Calculated properties

compound, system, method, remark, result
O-deficient site (V_O) with added H close to the a-Al2O3/a-SiO2 interface, 1.7 Å into the amorphous SiO2 from interface 1, HSE, one site in one model; the passivant doesn't stay bonded at the defect; not checked against measurements, "hydrogen binding energy (positive when bound, relative to the free atom) for E_F at the top of the valence band of amorphous Al2O3 4.79 eV"
N on O's site with added H near the interface of amorphous SiO2 on amorphous InGaZnO4, 1.3 Å into the amorphous InGaZnO4 from interface 1, r²SCAN, one site in one model; includes a wider rearrangement of the stack; the passivant doesn't stay bonded at the defect; its depth differs with its charge; not checked against measurements, "dissociation energy for release of a free H atom, defect charge q = +2 in both initial and final states 4.19 eV"
defect complex of N_O and H near the interface of amorphous Al2O3 on amorphous InGa3Zn2O8, 2.5 Å into the amorphous InGa3Zn2O8 from interface 1, r²SCAN, one site in one model; includes a wider rearrangement of the stack; not checked against measurements, "dissociation energy for release of a free H atom, defect charge q = 0 in both initial and final states 4.62 eV; energy required to remove the H atom to a free atom, with the Fermi level at the CBM of amorphous InGa3Zn2O8 3.69 eV"
C on O's site with added H near the interface of amorphous HfO2 on amorphous InGa3Zn2O8, 1.9 Å into the amorphous InGa3Zn2O8 from interface 1, r²SCAN, one site in one model; includes a wider rearrangement of the stack; an unsure charge correction; the passivant doesn't stay bonded at the defect; not checked against measurements, "hydrogen binding energy (positive when bound, relative to the free atom) for E_F at the top of the valence band of amorphous InGa3Zn2O8 4.57 eV; binding energy with respect to atomic H (positive = exothermic binding) at E_F = E_V + E_g/2 of amorphous InGa3Zn2O8 3.72 eV; energy required to remove the H atom to a free atom, with the Fermi level at the CBM of amorphous InGa3Zn2O8 2.86 eV"
O-deficient site (V_O) with added H close to the a-ZrO2/a-Al2O3 interface, 0.1 Å into the amorphous Al2O3 from interface 1, HISS, one site in one model; a nearby site is lower; a lower state of another sort isn't counted; not checked against measurements, "dissociation energy for release of a free H atom, defect charge q = 0 in both initial and final states 3.57 eV"
near-interface V_O–H defect in the m-HfO2(001)/a-SiO2 stack, 0.5 Å into the monoclinic HfO2 from interface 2, HSE, one site in one model; includes a wider rearrangement of the stack; not checked against measurements, "dissociation energy for release of a free H atom, defect charge q = +1 in both initial and final states 3.42 eV; binding energy (positive if bound) relative to a free H atom (Fermi level at mid-gap of monoclinic HfO2) 3.06 eV"
C on Si's site with added H near the interface of nitrided SiO2 on 4H-SiC(11-20), 6.8 Å into the 4H-SiC from interface 1, r²SCAN, one site in one model; the passivant doesn't stay bonded at the defect; not checked against measurements, "dissociation energy for release of a free H atom, defect charge q = 0 in both initial and final states 1.70 eV; energy released on capture of an isolated hydrogen atom from vacuum (E_F − E_V = 0 in 4H-SiC) 2.81 eV; H removal energy referenced to the free atom at E_F = (E_c + E_v)/2 of 4H-SiC (positive if bound) 1.70 eV"
an O vacancy with added H near the interface of amorphous HfO2 on monolayer MoS2, 1.1 Å into the amorphous HfO2 from interface 1, r2SCAN+rVV10, one site in one model; the defect moves or rebonds away from this site; includes a wider rearrangement of the stack; the passivant doesn't stay bonded at the defect; a broken-symmetry spin state; not checked against measurements, "dissociation energy for release of a free H atom, defect charge q = 0 in both initial and final states 2.89 eV"
Si-site S complexed with H in the vicinity of the Si(001)–Si3N4 interface, 3.3 Å into the Si from interface 1, HISS, one site in one model; includes a wider rearrangement of the stack; not checked against measurements, "dissociation energy for release of a free H atom, defect charge q = 0 in both initial and final states 3.35 eV; H detachment energy to a free atom (electron chemical potential at the Si conduction band bottom, positive if bound) 3.50 eV"
V_Ga-H complex near the interface of Al2SiO5 on GaN(0001), "3.5 Å into the GaN from interface 1, the Ga face, (0001), of GaN against Al2SiO5", r²SCAN, one site in one model; not checked against measurements, "dissociation energy for release of a free H atom, defect charge q = 0 in both initial and final states 4.77 eV; dissociation energy for release of a free H atom, defect charge q = -1 in both initial and final states 4.95 eV; dissociation energy for release of a free H atom, defect charge q = -2 in both initial and final states 4.96 eV; E_b vs. free H atom (E_F = E_c of GaN, > 0 if bound) 4.52 eV"
defect complex of C_O and H near the interface of amorphous Al2O3 on amorphous In3GaZn2O8, 5.3 Å into the amorphous In3GaZn2O8 from interface 1, HSE, one site in one model; includes a wider rearrangement of the stack; an unsure charge correction; the passivant doesn't stay bonded at the defect; its depth differs with its charge; not checked against measurements, "hydrogen binding energy (positive when bound, relative to the free atom) for E_F at the top of the valence band of amorphous In3GaZn2O8 5.26 eV; binding energy with respect to atomic H (positive = exothermic binding) at E_F = E_V + E_g/2 of amorphous In3GaZn2O8 4.13 eV; energy required to remove the H atom to a free atom, with the Fermi level at the CBM of amorphous In3GaZn2O8 2.99 eV"
N on Si's site with added H near the interface of pseudomorphic Si0.75Ge0.25 on Si(001), 3.1 Å into the Si0.75Ge0.25 from interface 1, r²SCAN, one site in one model; not checked against measurements, "dissociation energy for release of a free H atom, defect charge q = 0 in both initial and final states 2.96 eV; E_b vs. free H atom (E_F = E_V of Si0.75Ge0.25, positive when bound) 2.96 eV; energy released on binding a free H atom with the Fermi level in the middle of the Si0.75Ge0.25 band gap 2.96 eV; E_b vs. free H atom (E_F = E_c of Si0.75Ge0.25, > 0 if bound) 2.77 eV"
Al on Ga's site with added H near the interface of amorphous Al2O3 on β-Ga2O3(-201), 0.5 Å into the β-Ga2O3 from interface 1, HSE, one site in one model; not checked against measurements, binding energy (positive if bound) relative to a free H atom (Fermi level at the VBM of β-Ga2O3) 5.51 eV; binding energy (positive if bound) relative to a free H atom (Fermi level at mid-gap of β-Ga2O3) 3.42 eV; binding energy (positive if bound) relative to a free H atom (Fermi level at the CBM of β-Ga2O3) 1.32 eV
O vacancy with added H near the interface of amorphous Al2O3 on SnO(001), 2.7 Å into the SnO from interface 1, HSE06+D3(BJ), one site in one model; not checked against measurements, "dissociation energy for release of a free H atom, defect charge q = 0 in both initial and final states 1.99 eV"
(V_O + H) near the interface of β-Ga2O3(-201) with overlying amorphous SiO2, 1.0 Å into the β-Ga2O3 from interface 1, r²SCAN, one site in one model; a nearby site is lower; a lower state of another sort isn't counted; the passivant doesn't stay bonded at the defect; the defect moves or rebonds away from this site; not checked against measurements, "dissociation energy for release of a free H atom, defect charge q = +2 in both initial and final states 3.88 eV"
near-interface V_Ga-H defect at SiO2 on the polar faces of GaN, "3.3 Å into the GaN from interface 1, the Ga face, (0001), of GaN against SiO2", r²SCAN, one site in one model; not checked against measurements, "dissociation energy for release of a free H atom, defect charge q = 0 in both initial and final states 4.75 eV; dissociation energy for release of a free H atom, defect charge q = -1 in both initial and final states 4.81 eV; dissociation energy for release of a free H atom, defect charge q = -2 in both initial and final states 4.76 eV; energy released on binding a free H atom with the Fermi level in the middle of the GaN band gap 4.80 eV; E_b vs. free H atom (E_F = E_c of GaN, > 0 if bound) 4.08 eV"
Si on Ga's site with added H near the interface of Al2O3 on Al0.25Ga0.75N(0001), "3.4 Å into the Al0.25Ga0.75N from interface 1, the Ga face, (0001), of Al0.25Ga0.75N against Al2O3", HISS, one site in one model; the passivant doesn't stay bonded at the defect; not checked against measurements, "dissociation energy for release of a free H atom, defect charge q = +1 in both initial and final states -0.04 eV; E_b vs. free H atom (E_F = E_V of Al0.25Ga0.75N, positive when bound) 3.47 eV; energy released on binding a free H atom with the Fermi level in the middle of the Al0.25Ga0.75N band gap 1.17 eV"
V_O–H complex near the Si(001)/SiO2 interface, 0.5 Å into the amorphous SiO2 from interface 1, HSE, one site in one model; not checked against measurements, "dissociation energy for release of a free H atom, defect charge q = +1 in both initial and final states 4.36 eV; dissociation energy for release of a free H atom, defect charge q = 0 in both initial and final states 1.12 eV; E_bind (isolated H atom reference, E_F = E_VBM(Si), > 0 if bound) 2.08 eV; H detachment energy to a free atom (electron chemical potential at Si midgap, positive if bound) 1.52 eV; H detachment energy to a free atom (electron chemical potential at the Si conduction band bottom, positive if bound) 1.25 eV"
Si-site B complexed with H in the vicinity of the Si(001)–HfO2 interface, "8.6 Å into the Si from interface 1, the upper (001) face of Si against HfO2", HSE, one site in one model; not checked against measurements, "dissociation energy for release of a free H atom, defect charge q = -1 in both initial and final states 1.02 eV; E_bind (isolated H atom reference, E_F = E_VBM(Si), > 0 if bound) 2.34 eV; H detachment energy to a free atom (electron chemical potential at Si midgap, positive if bound) 1.78 eV; H detachment energy to a free atom (electron chemical potential at the Si conduction band bottom, positive if bound) 1.21 eV"
(V_N + H) near the interface of polar-oriented GaN with overlying Si3N4, "5.1 Å into the amorphous Si3N4 from interface 1, the Ga face, (0001), of GaN against Si3N4", HSE, one site in one model; includes a wider rearrangement of the stack; the passivant doesn't stay bonded at the defect; its rebonding leaves an atom further out short of a bond; its depth differs with its charge; not checked against measurements, "dissociation energy for release of a free H atom, defect charge q = +1 in both initial and final states 3.30 eV; dissociation energy for release of a free H atom, defect charge q = 0 in both initial and final states 2.81 eV; energy released on binding a free H atom with the Fermi level in the middle of the GaN band gap 3.76 eV; E_b vs. free H atom (E_F = E_c of GaN, > 0 if bound) 2.70 eV"
P_Si with additional H near the interface of HfO2/SiO2 on strained Si0.75Ge0.25(001) (strained to Si), "7.3 Å into the Si0.75Ge0.25 from interface 1, the upper (001) face of Si0.75Ge0.25 against SiO2", r²SCAN, one site in one model; the passivant doesn't stay bonded at the defect; its depth differs with its charge; not checked against measurements, "E_b vs. free H atom (E_F = E_V of Si0.75Ge0.25, positive when bound) 0.97 eV; energy released on binding a free H atom with the Fermi level in the middle of the Si0.75Ge0.25 band gap 1.26 eV; E_b vs. free H atom (E_F = E_c of Si0.75Ge0.25, > 0 if bound) 1.54 eV"
a Si dangling bond (backed by three O) with added H near the interface of SiO2 on Si0.75Ge0.25(001) strained to Si, 3.6 Å into the amorphous SiO2 from interface 2, HISS, one site in one model; a lower structure may be missing; the same calculation in HSE06 missed its lab check, "dissociation energy for release of a free H atom, defect charge q = 0 in both initial and final states 4.30 eV; E_b vs. free H atom (E_F = E_V of Si0.75Ge0.25, positive when bound) 4.30 eV; energy released on binding a free H atom with the Fermi level in the middle of the Si0.75Ge0.25 band gap 4.30 eV; E_b vs. free H atom (E_F = E_c of Si0.75Ge0.25, > 0 if bound) 4.30 eV"
V_P-H complex near the interface of Al2O3 on In-terminated InP(001), "2.0 Å into the InP from interface 1, the upper cation-terminated (001) face of InP against Al2O3", r²SCAN, one site in one model; includes a wider rearrangement of the stack; not checked against measurements, "dissociation energy for release of a free H atom, defect charge q = +1 in both initial and final states 1.35 eV; dissociation energy for release of a free H atom, defect charge q = 0 in both initial and final states 2.56 eV; energy released on binding a free H atom with the Fermi level in the middle of the InP band gap 2.18 eV; E_b vs. free H atom (E_F = E_c of InP, > 0 if bound) 2.54 eV"
V_Ga-H complex near the interface of Al2O3 on GaN(0001), "0.8 Å into the GaN from interface 1, the Ga face, (0001), of GaN against Al2O3", HISS, one site in one model; not checked against measurements, "dissociation energy for release of a free H atom, defect charge q = -1 in both initial and final states 4.97 eV; energy released on binding a free H atom with the Fermi level in the middle of the GaN band gap 4.97 eV"
O-deficient site (V_O) with added H close to the a-ZrO2/a-SiO2 interface, 0.3 Å into the amorphous ZrO2 from interface 1, r²SCAN, one site in one model; a lower structure may be missing; the passivant doesn't stay bonded at the defect; includes a wider rearrangement of the stack; not checked against measurements, "dissociation energy for release of a free H atom, defect charge q = +2 in both initial and final states 0.89 eV; hydrogen binding energy (positive when bound, relative to the free atom) for E_F at the top of the valence band of amorphous ZrO2 4.67 eV"
an As vacancy with added H near the interface of Al2O3 on Ga-terminated GaAs(001), "1.7 Å into the GaAs from interface 1, the upper cation-terminated (001) face of GaAs against Al2O3", r²SCAN, one site in one model; the defect moves or rebonds away from this site; includes a wider rearrangement of the stack; its depth differs with its charge; not checked against measurements, "dissociation energy for release of a free H atom, defect charge q = -2 in both initial and final states 2.93 eV"
In-deficient site (V_In) with added H close to the a-HfO2/a-In2O3 interface, 0.8 Å into the amorphous In2O3 from interface 1, r²SCAN, one site in one model; not checked against measurements, "dissociation energy for release of a free H atom, defect charge q = +1 in both initial and final states 4.50 eV; dissociation energy for release of a free H atom, defect charge q = -1 in both initial and final states 4.87 eV; dissociation energy for release of a free H atom, defect charge q = -2 in both initial and final states 5.14 eV; binding energy with respect to atomic H (positive = exothermic binding) at E_F = E_V + E_g/2 of amorphous In2O3 4.80 eV; energy required to remove the H atom to a free atom, with the Fermi level at the CBM of amorphous In2O3 4.36 eV"
an O vacancy with added H near the interface of orthorhombic Hf0.5Zr0.5O2(100) on amorphous SiO2, 1.9 Å into the amorphous SiO2 from interface 1, HSE, one site in one model; the passivant doesn't stay bonded at the defect; not checked against measurements, "dissociation energy for release of a free H atom, defect charge q = +1 in both initial and final states 5.11 eV; binding energy (positive if bound) relative to a free H atom (Fermi level at mid-gap of orthorhombic Hf0.5Zr0.5O2) 3.48 eV"
Si on Ga's site with added H near the interface of pseudomorphic Al0.25Ga0.75N on GaN(0001), "4.2 Å into the Al0.25Ga0.75N from interface 1, the Ga face, (0001), of GaN against Al0.25Ga0.75N", r²SCAN, one site in one model; the passivant doesn't stay bonded at the defect; not checked against measurements, "dissociation energy for release of a free H atom, defect charge q = +1 in both initial and final states -0.56 eV"
defect complex of N_O and H near the interface of amorphous Al2O3 on amorphous InGaZnO4, 0.6 Å into the amorphous InGaZnO4 from interface 2, HISS, one site in one model; includes a wider rearrangement of the stack; an unsure charge correction; its depth differs with its charge; the passivant doesn't stay bonded at the defect; not checked against measurements, "dissociation energy for release of a free H atom, defect charge q = +5 in both initial and final states 3.35 eV; dissociation energy for release of a free H atom, defect charge q = +4 in both initial and final states 3.74 eV; hydrogen binding energy (positive when bound, relative to the free atom) for E_F at the top of the valence band of amorphous InGaZnO4 5.74 eV; binding energy with respect to atomic H (positive = exothermic binding) at E_F = E_V + E_g/2 of amorphous InGaZnO4 3.97 eV"
V_As–H complex near the interface of Al2O3 with In-terminated InAs(001), "2.0 Å into the InAs from interface 1, the upper cation-terminated (001) face of InAs against Al2O3", HISS, one site in one model; a nearby site is lower; a lower state of another sort isn't counted; includes a wider rearrangement of the stack; the defect moves or rebonds away from this site; its depth differs with its charge; not checked against measurements, "dissociation energy for release of a free H atom, defect charge q = +1 in both initial and final states 0.94 eV; E_b vs. free H atom (E_F = E_c of InAs, > 0 if bound) 1.30 eV"
defect complex of N_O and H near the interface of amorphous HfO2 on amorphous In3GaZn2O8, 6.4 Å into the amorphous In3GaZn2O8 from interface 1, HSE, one site in one model; includes a wider rearrangement of the stack; its depth differs with its charge; the passivant doesn't stay bonded at the defect; not checked against measurements, "dissociation energy for release of a free H atom, defect charge q = +5 in both initial and final states 3.32 eV; dissociation energy for release of a free H atom, defect charge q = +4 in both initial and final states 3.90 eV; hydrogen binding energy (positive when bound, relative to the free atom) for E_F at the top of the valence band of amorphous In3GaZn2O8 4.41 eV; binding energy with respect to atomic H (positive = exothermic binding) at E_F = E_V + E_g/2 of amorphous In3GaZn2O8 3.90 eV"